Relaxed structures from a DFT study of these cases:
- N on O's site with added H near the interface of amorphous Al2O3 on amorphous InGaZn4O7
- N on O's site near the interface of amorphous Al2O3 on amorphous InGaZn4O7

They can include metastable forms and reference structures, such as a clean host or a free molecule. Learned potentials proposed many of the starting structures, and made any amorphous part.

A periodic cell (Al52Ga11HIn11NO154Zn44, charge +6), relaxed in r2SCAN:
274
Lattice="11 0 0 0 11 0 0 0 25.5228" pbc="T T T"
Zn 0.563 1.339 0.06
O 5.605 3.997 0.058
Zn 10.416 7.873 0.061
O 8.485 7.622 0.223
Al 10.66 4.605 0.326
Zn 5.066 8.565 0.309
Ga 6.661 0.478 0.447
In 7.331 5.675 0.42
Zn 2.243 7 0.439
O 7.029 9.711 0.603
O 3.239 8.859 0.769
Zn 8.649 2.334 1.304
O 3.057 5.554 1.412
O 5.987 7.116 1.352
O 3.999 1.882 1.607
O 10.425 1.559 1.766
O 7.762 4.019 1.912
O 6.852 1.377 2.085
In 5.684 3.179 2.081
In 7.714 8.378 2.081
O 10.782 4.52 2.158
O 1.12 7.532 2.189
Zn 4.539 6.36 2.403
Zn 10.7 10.829 2.547
Zn 1.455 5.608 2.569
Zn 2.584 8.918 2.618
Ga 3.072 0.938 2.891
O 1.653 10.668 2.923
O 9.563 9.308 2.965
Zn 0.371 2.725 3.093
O 8.141 6.69 3.286
O 4.938 4.686 3.363
In 8.972 4.706 3.512
Zn 10.791 7.84 3.488
Zn 6.21 0.36 3.583
O 3.907 7.776 3.625
O 4.319 10.722 3.582
O 7.01 9.459 3.743
O 2.169 2.354 3.76
Zn 5.262 8.849 4.442
O 5.074 2.135 4.516
O 2.052 5.422 4.463
Ga 8.7 10.149 4.559
O 10.308 0.194 4.731
O 10.296 3.35 4.699
In 3.471 3.729 4.716
Zn 5.955 5.46 4.887
O 1.13 8.515 4.88
Zn 1.19 10.511 4.886
O 7.566 4.38 5.017
O 10.043 6.445 4.983
Zn 2.713 7.242 5.057
Ga 8.208 7.204 5.068
O 7.545 0.539 5.233
Zn 4.318 0.526 5.459
In 0.403 4.88 5.669
O 6.468 7.16 5.677
Zn 9.682 1.682 5.848
In 6.653 2.715 5.808
O 8.911 8.765 5.875
O 2.523 0.196 6.144
O 4.854 4.399 6.195
O 5.03 9.742 6.184
In 10.835 8.147 6.459
O 1.815 3.582 6.597
O 3.491 7.527 6.845
Zn 6.659 10.71 6.825
Zn 1.653 1.66 6.956
O 5.655 1.441 7.238
O 8.347 2.334 7.183
O 0.507 6.306 7.304
Zn 5.654 8.076 7.273
Zn 3.118 9.579 7.256
O 10.86 1.345 7.538
Zn 4.367 5.597 7.541
O 1.063 9.168 7.769
O 8.677 5.798 8.247
Zn 2.112 7.12 8.179
Ga 1.991 3.917 8.438
N 8.364 4.585 8.428
O 6.7 9.479 8.37
Zn 4.235 1.263 8.536
Zn 9.886 2.71 8.513
Zn 7.041 2.099 8.624
O 7.145 4.363 8.576
Zn 0.237 10.722 8.567
O 5.433 6.695 8.774
O 2.586 2.208 8.851
O 2.949 5.356 8.852
O 3.856 10.376 8.929
Zn 10.635 5.857 8.964
O 0.273 4.018 9.281
O 9.569 10.354 9.644
H 8.184 6.521 9.74
In 8.121 8.913 9.721
O 5.755 1.453 9.953
O 2.469 7.805 9.954
O 8.607 2.277 10.072
Zn 5.565 10.331 10.063
Zn 6.113 5.588 10.191
Zn 4.352 7.414 10.172
O 1.139 0.114 10.278
O 10.514 7.155 10.332
O 7.702 6.989 10.448
In 2.769 9.817 10.719
Ga 8.631 0.569 10.79
In 2.134 1.841 10.943
O 7.291 10.321 11.147
Ga 1.146 7.356 11.159
O 3.702 3.266 11.349
O 6.534 4.017 11.31
Zn 0.342 4.447 11.344
O 4.697 8.959 11.26
Ga 5.334 2.464 11.415
Ga 8.318 3.559 11.42
Zn 10.801 10.16 11.461
O 9.479 4.931 11.64
O 3.545 0.486 11.766
O 4.989 6.173 11.884
Zn 9.145 6.964 11.916
O 1.197 8.953 12.04
O 0.688 2.744 12.124
Zn 3.428 4.994 12.07
O 1.608 5.803 12.067
O 9.706 0.543 12.232
O 9.404 8.794 12.524
O 8.392 2.637 13.004
Zn 6.422 5.442 13.024
Zn 4.786 7.981 12.98
Zn 7.786 9.727 13.047
O 5.651 1.642 13.103
Ga 10.204 2.068 13.221
Al 4.125 0.556 13.411
O 8.053 6.332 13.607
Zn 10.978 8.717 13.704
O 3.003 7.548 13.794
Zn 9.625 5.298 13.905
O 2.78 4.504 14.024
Al 1.902 6.145 14.034
O 6.422 8.429 14.03
Zn 1.616 2.697 14.147
O 0.115 6.775 14.107
Ga 7.044 2.369 14.238
O 0.302 1.223 14.345
O 3.229 1.693 14.3
Zn 4.348 3.245 14.281
O 10.513 3.727 14.35
O 4.251 9.991 14.289
O 6.181 4.087 14.369
O 7.208 10.793 14.558
O 1.265 9.65 14.822
Al 2.872 8.914 14.924
Al 7.591 7.436 15.026
Al 5.816 9.848 15.256
Al 0.391 0.022 15.559
O 7.832 1.931 15.817
O 1.637 5.95 15.83
O 9.164 7.835 15.797
O 9.719 10.43 15.892
Al 8.149 0.216 16.005
O 4.278 5.728 15.958
Al 0.034 6.814 15.976
Al 10.784 3.813 16.103
Al 5.871 4.832 16.142
O 1.527 3.272 16.178
O 4.631 3.29 16.232
Al 2.884 4.543 16.163
O 6.752 6.436 16.153
O 5.362 0.181 16.535
O 10.041 5.433 16.463
O 3.209 8.385 16.553
O 6.556 8.945 16.614
O 7.391 4.208 16.994
O 0.359 8.228 17.04
Al 9.763 9.017 16.987
O 0.871 0.588 17.06
Al 4.873 1.801 17.172
O 9.867 2.92 17.233
Al 3.602 6.55 17.449
Al 1.639 2.024 17.519
Al 7.974 2.582 17.573
Al 8.6 5.351 17.564
O 7.769 0.055 17.734
Al 6.473 7.488 17.768
Al 1.945 8.672 17.823
O 3.295 1.542 17.912
O 3.015 4.82 17.899
Al 6.128 10.286 17.979
O 6.206 2.361 18.232
O 5.126 6.48 18.377
O 7.851 6.644 18.502
O 2.491 7.245 18.625
O 9.492 9.466 18.664
O 2.244 10.073 18.802
O 1.113 2.995 18.882
O 5.903 8.818 18.973
O 8.815 1.939 19.104
Al 10.236 3.092 19.107
O 9.222 4.606 19.094
Al 3.353 0.368 19.243
O 5.121 0.166 19.296
Al 8.977 0.178 19.263
Al 2.523 4.237 19.47
Al 5.772 3.125 19.751
O 3.956 3.142 20.036
O 6.508 4.718 20.066
O 1.144 5.331 20.056
Al 8.221 5.649 20.149
Al 5.228 5.939 20.066
O 0.744 8.438 20.096
Al 10.018 8.539 20.059
O 10.695 0.269 20.246
Al 2.023 7.001 20.32
Al 1.211 10.168 20.39
O 9.333 7.04 20.46
Al 5.005 8.681 20.518
O 7.767 10.793 20.546
O 3.587 5.613 20.594
O 2.464 0.464 20.776
Al 6.124 0.368 20.862
O 10.556 3.036 20.941
O 3.29 8.38 20.959
O 5.867 7.213 21.121
O 5.871 2.079 21.161
Al 0.596 4.373 21.399
O 5.292 10.001 21.627
Al 10.756 1.431 21.666
O 9.572 9.203 21.668
Al 4.164 2.638 21.796
O 2.22 3.745 21.999
O 8.444 5.547 22.006
O 1.831 6.674 22.122
Al 9.057 7.295 22.195
Al 8.393 10.454 22.23
O 0.981 10.08 22.334
O 9.257 1.086 22.52
Al 3.3 5.369 22.457
Al 2.355 0.327 22.572
O 4.688 4.092 22.726
Al 2.967 8.099 22.736
O 3.946 1.165 22.789
O 6.842 0.312 22.969
O 1.06 1.623 22.966
O 10.851 4.797 22.97
Al 5.97 7.261 22.987
O 7.649 7.948 22.979
O 4.216 6.863 23.109
O 7.593 3.366 23.32
Al 9.019 4.545 23.286
O 10.442 7.506 23.344
Al 10.624 9.361 23.319
Al 5.069 10.574 23.354
Al 7.909 1.649 23.5
O 3.267 9.851 23.486
Al 1.639 3.301 23.747
Al 0.877 6.357 23.658
Al 6.057 4.197 23.804
O 8.956 9.918 23.925
O 2.293 5.112 24.043
O 6.513 5.865 24.01
O 5.78 8.873 24.077
O 1.958 7.861 24.25
Al 7.675 8.862 24.546
O 3.037 2.779 24.721
O 5.072 0.41 25.049
Al 2.136 9.573 25.002
O 0.415 3.198 25.125
O 9.069 4.752 25.072
O 0.298 9.567 25.068
O 8.01 1.478 25.235
O 2.194 0.328 25.503
Al 3.634 1.358 25.455
Zn 3.594 4.451 25.452
O 0.368 6.16 25.454

A periodic cell (Al52Ga11HIn11NO154Zn44, charge +6), relaxed in r2SCAN:
274
Lattice="11 0 0 0 11 0 0 0 25.5228" pbc="T T T"
O 2.2 0.275 0.038
Zn 0.549 1.276 0.07
O 5.601 3.942 0.112
Zn 2.452 6.795 0.114
Al 10.668 4.575 0.299
O 8.548 7.627 0.272
Zn 10.557 7.868 0.34
Zn 5.09 8.603 0.324
Ga 6.679 0.465 0.446
In 7.37 5.7 0.453
O 7.021 9.692 0.588
O 3.221 8.746 0.738
Zn 8.65 2.303 1.323
O 3.027 5.55 1.408
O 6.007 7.127 1.403
O 3.992 1.838 1.655
O 10.437 1.536 1.791
O 7.752 4.007 1.963
O 6.893 1.352 2.08
O 10.794 4.488 2.136
O 0.836 7.57 2.144
In 7.707 8.416 2.103
In 5.693 3.137 2.165
Zn 4.474 6.445 2.364
Zn 1.387 5.701 2.487
Zn 2.383 8.811 2.507
Zn 10.694 10.851 2.678
Ga 3.075 0.884 2.943
O 9.515 9.351 2.969
O 1.677 10.612 2.98
Zn 0.389 2.712 3.083
O 8.42 6.768 3.242
O 4.859 4.752 3.312
In 9.021 4.683 3.486
Zn 10.534 7.725 3.517
O 3.793 7.837 3.599
Zn 6.306 0.453 3.683
O 6.95 9.515 3.724
O 2.176 2.316 3.802
O 4.372 10.855 3.782
O 5.329 2.308 4.389
O 1.996 5.407 4.41
Zn 5.192 8.917 4.41
Ga 8.681 10.008 4.605
O 10.234 3.273 4.672
In 3.437 3.759 4.659
O 10.343 0.07 4.809
Zn 5.764 5.603 4.771
O 0.989 8.444 4.94
Zn 2.607 7.25 5.028
Zn 1.214 10.406 4.951
O 7.585 4.806 5.081
O 10.044 6.269 5.066
Ga 8.122 6.883 5.112
O 7.71 0.493 5.312
Zn 4.386 0.622 5.593
O 6.343 7.231 5.575
In 0.41 4.762 5.675
Zn 9.541 1.587 5.799
O 8.803 8.546 5.837
In 6.587 3.049 5.892
O 2.535 0.086 6.242
O 4.836 4.446 6.152
O 5.159 9.743 6.213
In 10.695 7.928 6.449
O 1.856 3.514 6.571
O 3.34 7.59 6.809
Zn 6.736 10.811 6.865
Zn 1.626 1.587 6.969
O 5.532 1.504 7.108
O 8.247 2.48 7.148
Zn 3.444 9.527 7.241
Zn 5.916 8.144 7.285
O 0.526 6.193 7.351
O 10.773 1.429 7.494
Zn 4.462 5.655 7.539
O 8.633 5.862 8.114
O 0.377 9.043 8.085
Zn 2.153 6.941 8.177
Ga 1.996 3.889 8.419
N 8.325 4.702 8.447
O 6.779 9.596 8.401
Zn 9.837 2.8 8.503
O 7.081 4.461 8.521
Zn 4.229 1.287 8.553
Zn 7.025 2.2 8.633
Zn 0.031 10.916 8.641
O 5.444 6.819 8.709
O 2.541 2.172 8.846
O 3.049 5.27 8.822
H 0.113 8.55 8.893
O 3.885 10.392 8.936
Zn 10.539 5.843 9.015
O 0.28 4.03 9.267
O 9.479 10.404 9.734
In 8.108 8.867 9.801
O 5.753 1.528 9.9
O 2.454 7.794 9.883
O 8.598 2.311 10.068
Zn 6.349 5.793 10.14
Zn 5.574 10.33 10.094
O 10.565 7.281 10.232
Zn 4.35 7.379 10.191
O 1.118 0.11 10.261
O 7.657 7.094 10.586
In 2.76 9.811 10.699
Ga 8.556 0.612 10.856
In 2.146 1.826 10.957
Ga 1.162 7.364 11.152
O 7.228 10.371 11.216
O 3.702 3.27 11.332
O 6.566 4.092 11.278
Zn 0.394 4.438 11.349
O 4.66 8.953 11.252
Ga 5.372 2.553 11.382
Ga 8.348 3.633 11.396
Zn 10.771 10.179 11.499
O 9.548 4.977 11.602
O 3.566 0.474 11.731
O 4.97 6.197 11.854
Zn 9.094 6.985 11.856
O 1.622 5.817 12.047
O 1.209 8.966 12.02
O 0.703 2.737 12.123
Zn 3.447 5.002 12.054
O 9.689 0.58 12.259
O 9.428 8.799 12.54
O 8.411 2.712 12.986
Zn 6.435 5.474 12.966
Zn 4.798 7.978 12.97
O 5.682 1.679 13.055
Zn 7.773 9.688 13.055
Ga 10.208 2.096 13.233
Al 4.168 0.563 13.37
O 8.068 6.312 13.617
Zn 10.99 8.704 13.71
O 3.014 7.555 13.8
Zn 9.671 5.33 13.87
O 2.789 4.509 14.009
O 6.419 8.404 14.045
Al 1.936 6.148 14.059
O 0.154 6.774 14.13
O 3.252 1.697 14.245
Ga 7.06 2.419 14.213
Zn 1.634 2.695 14.15
Zn 4.36 3.256 14.25
O 10.539 3.751 14.344
O 6.176 4.119 14.345
O 4.265 10.003 14.272
O 0.303 1.244 14.359
O 7.201 10.769 14.56
O 1.274 9.661 14.806
Al 2.884 8.933 14.915
Al 7.601 7.41 15.021
Al 5.813 9.837 15.262
Al 0.391 0.022 15.551
O 7.834 1.932 15.787
O 9.162 7.829 15.801
O 1.67 5.94 15.856
O 9.722 10.431 15.886
Al 8.148 0.215 15.986
O 4.289 5.721 15.969
Al 0.064 6.801 15.995
Al 10.796 3.813 16.102
Al 5.884 4.834 16.123
O 1.542 3.261 16.18
O 4.622 3.281 16.21
Al 2.916 4.514 16.18
O 6.762 6.434 16.169
O 5.355 0.176 16.537
O 10.062 5.43 16.485
O 3.215 8.398 16.547
O 6.532 8.942 16.634
O 7.399 4.197 16.976
O 0.366 8.234 17.033
Al 9.765 9.015 16.979
O 0.886 0.565 17.056
Al 4.87 1.794 17.159
O 9.876 2.905 17.22
Al 1.64 2.007 17.516
Al 3.599 6.538 17.451
Al 7.98 2.569 17.559
Al 8.599 5.346 17.559
O 7.77 0.06 17.72
Al 6.473 7.487 17.78
Al 1.952 8.673 17.813
O 3.297 1.537 17.916
O 3.043 4.796 17.916
Al 6.129 10.281 17.979
O 6.203 2.359 18.22
O 5.112 6.504 18.398
O 7.842 6.624 18.512
O 2.469 7.229 18.611
O 9.487 9.454 18.66
O 2.244 10.059 18.811
O 1.116 2.975 18.881
O 5.935 8.82 19
O 8.822 1.927 19.095
Al 10.239 3.08 19.103
O 9.214 4.585 19.088
Al 3.35 0.359 19.248
O 5.119 0.16 19.301
Al 8.977 0.167 19.258
Al 2.527 4.209 19.476
Al 5.768 3.11 19.744
O 3.951 3.113 20.062
O 6.495 4.703 20.059
O 1.143 5.301 20.051
Al 8.213 5.627 20.144
Al 5.222 5.93 20.076
O 0.735 8.415 20.106
Al 10.008 8.519 20.058
O 10.694 0.25 20.253
Al 2.011 6.974 20.309
Al 1.204 10.144 20.398
O 9.335 7.011 20.455
Al 5.016 8.664 20.526
O 7.77 10.796 20.547
O 3.587 5.587 20.607
O 2.459 0.439 20.783
Al 6.125 0.353 20.861
O 10.565 3.02 20.941
O 3.29 8.355 20.947
O 5.858 7.193 21.15
O 5.891 2.068 21.16
Al 0.592 4.363 21.408
O 5.293 9.987 21.632
Al 10.761 1.415 21.668
O 9.544 9.18 21.661
Al 4.206 2.612 21.812
O 2.202 3.749 22.042
O 8.415 5.528 22.003
O 1.823 6.629 22.116
Al 9.04 7.28 22.184
Al 8.405 10.455 22.23
O 0.976 10.045 22.349
O 9.257 1.089 22.521
Al 3.292 5.348 22.473
Al 2.36 0.3 22.573
Al 2.95 8.092 22.707
O 3.957 1.142 22.79
O 4.687 4.069 22.762
O 6.843 0.305 22.977
O 1.069 1.591 22.972
O 10.827 4.788 22.973
Al 5.958 7.247 23.019
O 7.649 7.895 23.021
O 4.193 6.858 23.136
O 7.574 3.358 23.341
Al 8.994 4.539 23.291
O 10.419 7.481 23.313
Al 10.618 9.309 23.353
Al 5.077 10.555 23.36
Al 7.909 1.642 23.503
O 3.269 9.836 23.492
Al 0.803 6.349 23.624
Al 1.646 3.256 23.763
Al 6.046 4.177 23.859
O 8.961 9.91 23.921
O 2.321 5.109 24.091
O 6.479 5.851 24.074
O 5.782 8.86 24.079
O 1.905 7.873 24.186
Al 7.72 8.827 24.564
O 3.026 2.72 24.751
Al 2.126 9.54 24.999
O 5.071 0.38 25.072
O 0.408 3.149 25.12
O 9.061 4.726 25.084
O 0.296 9.55 25.096
O 8.029 1.464 25.237
O 0.388 6.123 25.435
Al 3.631 1.309 25.504
Zn 3.623 4.344 25.516

A periodic cell (Al52Ga11HIn11NO154Zn44, charge +6), relaxed in r2SCAN:
274
Lattice="11 0 0 0 11 0 0 0 25.5228" pbc="T T T"
Zn 0.557 1.353 0.049
O 5.595 4.003 0.04
Zn 10.389 7.882 0.018
O 8.471 7.623 0.218
Al 10.663 4.621 0.332
Zn 5.066 8.548 0.309
In 7.329 5.679 0.411
Ga 6.65 0.474 0.458
Zn 2.223 7.048 0.503
O 7.028 9.71 0.607
O 3.252 8.883 0.773
Zn 8.639 2.353 1.29
O 3.061 5.552 1.407
O 5.98 7.103 1.354
O 3.967 1.927 1.585
O 10.4 1.565 1.746
O 7.757 4.029 1.891
In 5.681 3.189 2.037
O 6.813 1.375 2.1
In 7.715 8.37 2.083
O 10.78 4.534 2.163
O 1.238 7.543 2.272
Zn 4.539 6.326 2.414
Zn 10.656 10.818 2.498
Zn 1.475 5.6 2.591
Zn 2.75 9.018 2.661
Ga 2.999 0.969 2.829
O 1.589 10.685 2.902
O 9.557 9.285 2.957
Zn 0.33 2.726 3.087
O 8.063 6.678 3.311
O 4.912 4.624 3.378
O 4.199 10.66 3.424
Zn 6.106 0.313 3.546
In 8.963 4.714 3.511
Zn 10.844 7.886 3.483
O 3.982 7.747 3.656
O 7.011 9.511 3.719
O 2.125 2.357 3.752
O 2.08 5.421 4.485
Zn 5.422 8.649 4.533
O 4.976 1.981 4.592
Ga 8.672 10.163 4.563
O 10.262 0.218 4.7
O 10.292 3.363 4.703
In 3.454 3.68 4.738
O 7.523 4.262 4.939
Zn 5.976 5.414 4.865
O 1.103 8.533 4.923
Zn 1.123 10.519 4.858
O 10.015 6.421 4.974
Zn 2.7 7.279 5.034
Ga 8.211 7.191 5.089
Zn 4.22 0.293 5.337
O 7.554 0.563 5.308
In 0.408 4.895 5.658
O 6.443 7.128 5.671
Zn 9.61 1.701 5.818
In 6.59 2.632 5.791
O 8.888 8.765 5.86
O 5.136 9.756 6.119
O 2.476 0.162 6.152
O 4.92 4.284 6.191
In 10.81 8.185 6.507
O 1.848 3.572 6.567
O 3.412 7.707 6.822
Zn 1.573 1.655 6.858
Zn 6.679 10.688 6.897
O 8.339 2.461 7.182
O 0.534 6.331 7.277
Zn 5.498 8.094 7.31
O 5.703 1.453 7.44
Zn 2.802 9.543 7.357
O 10.808 1.464 7.503
Zn 4.647 5.316 7.686
O 0.835 9.393 7.784
O 8.602 5.889 8.081
Zn 2.253 6.861 8.098
Zn 4.088 1.108 8.337
Zn 9.888 2.925 8.379
Ga 2.005 3.854 8.421
N 8.357 4.721 8.426
O 6.704 9.395 8.382
Zn 7.075 2.219 8.588
O 7.131 4.429 8.587
Zn 0.023 10.893 8.664
O 3.085 5.214 8.84
O 5.357 6.705 8.77
O 2.559 2.14 8.853
Zn 10.547 5.975 8.921
O 3.842 10.305 8.914
O 0.303 4.161 9.198
In 8.207 8.766 9.709
O 9.345 10.505 9.668
O 2.345 7.754 9.816
Zn 5.54 9.906 10.012
Zn 6.352 5.809 10.189
Zn 4.154 7.155 10.234
O 10.408 7.316 10.221
O 1.074 0.138 10.343
O 6.664 1.566 10.312
O 9.216 2.464 10.28
O 7.649 7.074 10.628
H 10.111 2.308 10.683
In 2.687 9.771 10.691
Ga 8.213 0.553 10.839
In 2.229 1.795 10.999
Ga 1.039 7.383 11.072
O 3.873 3.202 11.239
O 4.503 8.782 11.237
O 7.148 10.047 11.192
O 6.665 4.144 11.335
Zn 0.438 4.473 11.284
Ga 5.564 2.541 11.448
Ga 8.436 3.74 11.484
Zn 10.639 10.237 11.489
O 3.692 0.413 11.641
O 9.642 5.059 11.738
O 0.513 2.657 11.868
O 4.945 6.118 11.895
Zn 9.065 7.017 11.912
Zn 3.432 4.904 12.036
O 1.631 5.848 11.981
O 1.124 8.967 11.977
O 9.411 0.569 12.235
O 9.437 8.808 12.594
Zn 6.449 5.489 13.005
Zn 4.787 7.911 12.969
O 5.719 1.665 13.13
O 8.437 2.831 13.083
Zn 7.742 9.638 13.052
Ga 10.157 2.028 13.187
Al 4.19 0.547 13.319
O 8.085 6.283 13.675
Zn 0.028 8.696 13.687
O 3.009 7.55 13.814
O 2.759 4.496 13.932
Zn 9.734 5.296 13.857
O 3.181 1.735 14.015
Al 1.938 6.141 14.043
O 0.168 6.766 14.134
O 6.381 8.358 14.069
O 0.316 1.137 14.204
Zn 1.561 2.698 14.206
Zn 4.327 3.249 14.244
Ga 7.069 2.456 14.264
O 10.648 3.701 14.348
O 4.256 10.023 14.276
O 6.142 4.121 14.374
O 7.203 10.72 14.576
O 1.286 9.64 14.815
Al 2.895 8.928 14.916
Al 7.606 7.399 15.04
Al 5.801 9.821 15.263
Al 0.388 0.01 15.506
O 7.838 1.908 15.809
O 9.158 7.826 15.831
O 1.67 5.905 15.85
O 9.728 10.433 15.893
Al 8.14 0.188 15.991
O 4.281 5.707 15.974
Al 0.071 6.797 15.991
Al 10.813 3.827 16.119
Al 5.879 4.843 16.128
O 1.559 3.251 16.201
O 4.564 3.253 16.2
Al 2.923 4.5 16.225
O 6.767 6.43 16.199
O 5.344 0.177 16.542
O 10.053 5.43 16.473
O 3.228 8.393 16.55
O 6.519 8.941 16.645
O 0.897 0.599 16.988
O 7.396 4.191 16.967
O 0.378 8.227 17.036
Al 9.78 9.016 16.983
Al 4.862 1.789 17.177
O 9.884 2.909 17.221
Al 1.635 2.01 17.544
Al 8.581 5.366 17.546
Al 3.598 6.552 17.455
Al 7.981 2.57 17.559
O 7.765 0.052 17.729
Al 6.47 7.496 17.792
Al 1.959 8.687 17.811
O 3.291 1.542 17.934
O 3.038 4.815 17.943
Al 6.122 10.281 17.979
O 6.197 2.374 18.216
O 5.115 6.499 18.392
O 7.842 6.639 18.525
O 2.485 7.257 18.623
O 9.502 9.469 18.661
O 2.231 10.088 18.798
O 1.106 2.991 18.897
O 5.918 8.827 19.003
O 8.812 1.938 19.094
Al 10.227 3.098 19.104
O 9.209 4.603 19.075
O 5.124 0.172 19.3
Al 8.972 0.176 19.255
Al 3.357 0.364 19.256
Al 2.526 4.239 19.511
Al 5.774 3.122 19.747
O 3.96 3.135 20.052
O 6.503 4.714 20.065
O 1.134 5.347 20.055
Al 8.223 5.649 20.143
Al 5.223 5.936 20.071
O 0.744 8.447 20.107
Al 10.019 8.538 20.058
O 10.694 0.282 20.244
Al 2.016 7.015 20.32
Al 1.204 10.176 20.393
O 9.349 7.034 20.464
Al 5.007 8.677 20.531
O 7.771 10.796 20.547
O 3.581 5.614 20.601
O 2.465 0.462 20.782
Al 6.127 0.362 20.862
O 10.534 3.053 20.944
O 3.29 8.383 20.964
O 5.864 7.206 21.129
O 5.885 2.076 21.161
Al 0.574 4.395 21.396
O 5.29 10.002 21.633
Al 10.747 1.446 21.662
O 9.571 9.205 21.668
Al 4.186 2.631 21.8
O 2.199 3.765 21.983
O 8.44 5.549 22.004
O 1.825 6.69 22.128
Al 9.057 7.296 22.195
Al 8.393 10.456 22.23
O 0.976 10.09 22.337
O 9.255 1.09 22.525
Al 3.292 5.374 22.456
Al 2.35 0.333 22.575
O 4.684 4.096 22.721
Al 2.965 8.102 22.745
O 3.948 1.165 22.793
O 6.841 0.31 22.972
O 1.054 1.633 22.961
O 10.846 4.809 22.977
Al 5.968 7.263 22.987
O 7.648 7.954 22.977
O 4.213 6.865 23.114
O 7.592 3.368 23.323
Al 9.017 4.55 23.286
Al 10.623 9.373 23.315
O 10.442 7.515 23.353
Al 5.066 10.575 23.358
Al 7.903 1.65 23.504
O 3.262 9.857 23.49
Al 1.626 3.316 23.733
Al 0.888 6.371 23.675
Al 6.055 4.202 23.794
O 8.955 9.921 23.928
O 2.282 5.118 24.037
O 6.517 5.868 24.003
O 5.778 8.875 24.079
O 1.964 7.864 24.269
Al 7.665 8.869 24.543
O 3.032 2.79 24.69
Al 2.136 9.582 25.01
O 5.067 0.418 25.05
O 0.415 3.215 25.126
O 9.074 4.763 25.07
O 0.296 9.577 25.068
O 7.99 1.48 25.24
Al 3.63 1.376 25.433
Zn 3.574 4.461 25.441
O 2.19 0.343 25.506
O 0.368 6.184 25.477
